Simulation summary

Task: estimate the r2SCAN meta-GGA result for a Zn atom (neighbours O at 1.90, 1.95, 2.00 and 2.03 Å; nearest metal Zn at 2.88 Å; 3.94 Å from the defect) at interstitial H (charge +1; as a hydroxyl; nearest metals Zn at 2.3 Å, Ga at 2.3 Å, Zn at 2.8 Å, Ga at 2.9 Å and Ga at 3.0 Å) in amorphous phase of In-Ga-Zn-O with 1:3:2 cation stoichiometry (remark: such values missed their lab check; a learned potential made the glass; includes a lasting rearrangement of the glass).
Answer: C_Q(⁶⁷Zn) -24.1 MHz and asymmetry parameter of the nuclear quadrupole interaction 0.18

Q: What does r2SCAN meta-GGA give for a Zn atom (bonded to 4 O; 3.74 Å from the defect) at an O vacancy with one H 3.1 Å away (charge -1; as H on metal; the missing O was bonded to 3 Ga; the metals nearest to the vacant site are Ga at 1.6 Å, Ga at 2.3 Å, Ga at 2.6 Å, Ga at 3.0 Å and Zn at 3.2 Å) in amorphous phase of In-Ga-Zn-O with 1:4:1 cation stoichiometry (remark: such values missed their lab check; a learned potential made the glass; it may ionize in a larger cell; metals trap two of the electrons, and in HSE06 such forms are almost never as stable as charge +1; includes a lasting rearrangement of the glass)?
A: The C_Q(⁶⁷Zn) is -29.2 MHz and the asymmetry parameter of the nuclear quadrupole interaction is 0.43.

Q: What does HSE06 on r²SCAN geometries give for a Zn atom (bonded to 4 O; 2.72 Å from the defect) at interstitial H (charge -1; as a hydroxyl; nearest metals Zn at 2.6 Å, Ga at 2.6 Å, Zn at 2.7 Å, Zn at 2.8 Å and Ga at 2.9 Å) in a-Ga-Zn-O (cation ratio Ga:Zn = 1:1) (remark: such values missed their lab check; a learned potential made the glass; metals trap two of the electrons; the sign means little, as η is near 1)?
A: The C_Q(⁶⁷Zn) is 22.0 MHz.

Task: estimate the r2SCAN meta-GGA result for a Zn atom (bonded to 5 O; to 4 O without the defect; 2.56 Å from the defect) at interstitial H (charge -1; as a hydroxyl; nearest metals Ga at 2.3 Å, Zn at 2.6 Å, Ga at 2.6 Å, In at 2.8 Å and In at 2.8 Å) in amorphous In-Ga-Zn oxide (In:Ga:Zn = 2:1:3) (remark: such values missed their lab check; a learned potential made the glass; metals trap two of the electrons, and in HSE06 such forms are almost never as stable as charge +1; includes a lasting rearrangement of the glass).
Answer: C_Q(⁶⁷Zn) 15.8 MHz and asymmetry parameter of the nuclear quadrupole interaction 0.43